Computed values

amorphous WO3 with 4.1 OH per nm² (a model of tungsten's native oxide) versus amorphous SiO2 with 4.1 OH per nm², initial uptake of tetrakis(ethylmethylamido)hafnium with no inhibitor, precursor at 10 Pa; transition-state theory on rev-vdW-DF2//r²SCAN+rVV10 (no better than guessing on published processes) (remark: this method missed its lab check on sticking probabilities; first steps on ideal surfaces, not a film's selectivity; one patch of a glass that a learned potential made; the slab has a lower form; this approach missed its lab check on selectivity; uptake on SiO2 may be too high; uptake on oxidised W may be too high); decimal log of the ratio of uptake rates on oxidized W and on SiO₂ at 150 °C: 0.0; decimal log of the ratio of uptake rates on oxidized W and on SiO₂ at 250 °C: 0.0; decimal log of the ratio of uptake rates on oxidized W and on SiO₂ at 350 °C: 0.0